The recoil ejection of S from the surface of clean Ru(0001) surface after addition of 1.3 S/nm² (kick along the outward normal to the S atom, which has 3 S-Ru bonds to the surface and is outermost, 0.76 nm² cell at 0 K) was studied in r²SCAN molecular dynamics (remark: not checked against measurements), where its outward kinetic energy of escaped sulfur (estimated, 6.482 eV recoil) equals 0.20 eV and its outward kinetic energy of escaped sulfur (estimated, 8.785 eV recoil) equals 2.58 eV.